DFT results

reaction Ru(cymene)(chd)* → Ru(cyclo[C(C(CH3)2)CHCHC(CH3)CHCH])(chd)* + H* on Ru(0001) precovered with 7.5 O per nm², 1.59 nm² cell, chd: 1,3-cyclohexadiene, cymene: p-cymene by RPBE//rev-vdW-DF2 (remark: it binds differently on the clean surface) → ETS(covered) − ETS(clean), both relative to the gas phase -0.08 eV